First-principles data

Task: estimate the r2SCAN+rVV10 result for a substrate-free HfO2 film 6 cation layers thick, cut parallel to the (100) plane of the monoclinic P21/c crystal (O → NH substitution, 2 per 27 Å² on each side) (remark: not checked against measurements; sensitive to the arrangement of H; the k-mesh can miss a band edge).
Answer: EA (bulk band edge, mean of both faces) 1.61 eV

Task: estimate the one-shot HSE06 on r2SCAN+rVV10 orbitals and geometries result for an unsupported (101) nanosheet comprising 8 cationic layers of orthorhombic Pca21-ZrO2 (clean slab at +3% equibiaxial strain, polar axis along [001]) (remark: not checked against measurements; it may have no barrier to the lower form; only metastable; the k-mesh can miss a band edge).
Answer: E_vac − E_CBM(bulk) at the positive polar face 1.10 eV and bulk-based EA of the negatively polarized surface 1.99 eV